Computed values

Ta2W4C3N3 (P3m1, no. 156) by HSE06 => volume 10.4 Å^3/atom